DFT results

Compound, Case, Theory, Remark, "Core-level C 1s binding energy (from the vacuum level of the adsorbate-free surface, calibrated to one measured line) [eV]"
bare α-Al2O3(0001), "C atom (bonded to 2 H, C and Ga, and to Al of the surface) of intact adsorbed GaEt3, coverage 0.73 per nm²", PBEsol ΔSCF on r²SCAN+rVV10 geometries, "its lab check passed, but had no case like this; at best metastable, as a reacted form is lower", 289.46